First-principles data

Formula, Space group, System, Theory, Remark, Result
ordered Ge0.25Si0.75, P3m1, under biaxial strain of +2% in the (10-10) plane, PBEsol, -, wavenumber of the lowest-lying optical phonon at the Brillouin zone centre (negative if imaginary) 86.98 cm-1
Sb1 Sc1 Se2 Te1, R3m, -, LDA, -, wavenumber of the lowest-lying optical phonon at the Brillouin zone centre (negative if imaginary) 61.30 cm-1
Se1 Sn1, -, "2D sheet, cell parameters taken from GeSe", PBEsol, -, wavenumber of the lowest-lying optical phonon at the Brillouin zone centre (negative if imaginary) 30.77 cm-1
Al2 Pt1 Rh1, P4/mmm, -, PBEsol, -, wavenumber of the lowest-lying optical phonon at the Brillouin zone centre (negative if imaginary) 104.9 cm-1
As1 Br1 Ta1, -, 2D sheet, r2SCAN, -, wavenumber of the lowest-lying optical phonon at the Brillouin zone centre (negative if imaginary) 98.47 cm-1
ordered Sc0.75Al0.25N, Pmmm, "+1.5% equibiaxial strain in (100), other strain components zero", r2SCAN, doubtful: two programs disagree under PBEsol, wavenumber of the lowest-lying optical phonon at the Brillouin zone centre (negative if imaginary) -158.6 cm-1
ordered Mg0.5Zn0.5O, R-3m, "[11-20] axis strained by +3%, remaining dimensions unchanged", r2SCAN, -, wavenumber of the lowest-lying optical phonon at the Brillouin zone centre (negative if imaginary) 103.0 cm-1; average high-frequency dielectric constant 3.813; zero-frequency electronic refractive index (directional average) 1.953
B2 AuMg, -, +3.6% [001] uniaxial strain, SCAN, -, wavenumber of the lowest-lying optical phonon at the Brillouin zone centre (negative if imaginary) 205.6 cm-1
Cu1 Pt1 Sn2, P-3m1, -, PET-OMAD-S (machine-learned potential), -, wavenumber of the lowest-lying optical phonon at the Brillouin zone centre (negative if imaginary) 101.5 cm-1
As1 Ca4 O3 Rb1, P-6m2, +1.6% [0001] uniaxial strain, PBE, -, wavenumber of the lowest-lying optical phonon at the Brillouin zone centre (negative if imaginary) -33.15 cm-1; average high-frequency dielectric constant 4.372; zero-frequency electronic refractive index (directional average) 2.091
Li1 O5 Ta2, Cmcm, -, AM05, -, wavenumber of the lowest-lying optical phonon at the Brillouin zone centre (negative if imaginary) 53.57 cm-1
Hf1 O6 Sn1 Sr2, I4/m, +2% [110] uniaxial strain, LDA, -, wavenumber of the lowest-lying optical phonon at the Brillouin zone centre (negative if imaginary) -94.96 cm-1